Computed values

Calculations on neutral V_Bi in tetragonal SrBiS₂F (space group P4/nmm) (μ_Bi at the Bi-rich limit) with r²SCAN+rVV10 (remark: ends as S on Bi's site beside a vacancy of S) yield a formation energy of 2.81 eV.

Calculations on neutral V_Si in trigonal Ba₃Ga₃NbSi₂O₁₄ (space group P321) (μ_Si at the Si-rich limit) with r2SCAN yield a formation energy of 12.56 eV.